First-principles data

## monoclinic GeAsSe (space group C2/m)
r2SCAN+D3(BJ)-ATM results
remark: doubtful
me*: 0.16 mₑ

## MgPb6S7 (space group C2/m)
LAK results
me*: 0.25 mₑ

## monoclinic InAl₂P₂As (space group Cm)
r2SCAN results
remark: doubtful
me*: 0.33 mₑ

## double perovskite LiLa₂NbO₆
PBEsol results
me*: 2.05 mₑ

## monoclinic ordered GaTe₀.₅S₀.₅ (space group C2/m), isolated sheet, 2L
LDA (VWN) results
me*: 0.17 mₑ

## Ti4Pt4AlInSb2 (space group I-4)
revTPSS results
remark: doubtful
me*: 0.70 mₑ

## triclinic HgHI (space group P1), isolated sheet, layer number N = 1
HSEsol results
me*: 0.29 mₑ

## trigonal ordered BeHg₀.₅Zn₀.₅Te₂ (space group P3m1)
r2SCAN results
me*: 0.15 mₑ

## Ba3CaSe4 (space group Cmmm)
PBEsol results
remark: doubtful
me*: 0.40 mₑ

## tetragonal AgCuHgSiS₄ (space group I-4)
LDA results
remark: doubtful: the gap is so narrow that the bands may be inverted
me*: 0.09 mₑ

## triclinic ordered MgPbTe₀.₅S₀.₅Se (space group P-1)
PBEsol results
me*: 0.33 mₑ

## monoclinic Tl₅InS₄ (space group C2/m)
r2SCAN+rVV10 results
me*: 0.38 mₑ

## hexagonal AsSeCl (space group P6₃mc)
LDA results
me*: 0.28 mₑ

## WMoS4 (space group Pc)
GLLB-SC results
remark: doubtful
me*: 0.68 mₑ

## CsRbAgAuSSe (space group P1)
PBEsol results
remark: doubtful: it relaxed to a cell whose proportions differ from the given one's by over 8%
me*: 0.40 mₑ

## monoclinic Mg₂VI₆ (space group C2/m), isolated sheet, 2L
EV93 results
me*: 1.73 mₑ

## tetragonal ordered CdSe₀.₂₅S₀.₂₅Te₀.₅ (space group I-4)
r2SCAN results
me*: 0.10 mₑ

## monoclinic ordered In₀.₂Al₀.₈As₀.₂P₀.₂Sb₀.₆ (space group Cm)
r2SCAN results
remark: doubtful
me*: 0.33 mₑ

## In2Po5 (space group C2/m), sheet, 1 layer
r2SCAN+D4 results
me*: 0.20 mₑ

## monoclinic ordered Cd₀.₆Zn₀.₄Te (space group Cm)
HISS results
me*: 0.11 mₑ

## rhombohedral ordered Cs₀.₅K₀.₅InF₃ (space group R3)
N12 results
remark: doubtful
me*: 0.76 mₑ

## Sn2Ge3Se4Te (space group Cm)
r2SCAN results
remark: doubtful
me*: 0.24 mₑ

## TaNbO5 (space group Cm)
r2SCAN results
remark: doubtful: it relaxed to a cell whose proportions differ from the given one's by over 8%
me*: 0.78 mₑ

## orthorhombic SiC (space group Cmc2₁)
GFN1-xTB (tight binding) results
remark: doubtful
me*: 0.59 mₑ
experimental value: SiC (6H, P63mc): electron mass 0.61 m_e

## monoclinic UB₂O₆ (space group C2/c), isolated sheet, 2L
r2SCAN+D3(BJ) results
remark: doubtful
me*: 7.65 mₑ

## triclinic ordered Ag₂Si₀.₇₅Ge₀.₂₅S₃ (space group P1)
r2SCAN results
me*: 0.27 mₑ

## monoclinic ordered Zn₀.₅Cd₀.₂₅Hg₀.₂₅Te₀.₇₅Se₀.₂₅ (space group Cm)
PBEsol results
me*: 0.04 mₑ

## BeHg2S3 (space group Cmc21)
r2SCAN results
me*: 0.16 mₑ

## monoclinic CsLiCd₃O₄ (space group Cm)
TM results
me*: 0.24 mₑ

## orthorhombic CdHg₂Se₂Te (space group Cmc2₁)
sX-LDA results
me*: 0.03 mₑ

## monoclinic Ba₂Cu₂Cd₂S₅ (space group C2/m)
BEEF-vdW results
me*: 0.25 mₑ

## cubic MgNbRuAl (space group F-43m)
PBEsol results
me*: 0.28 mₑ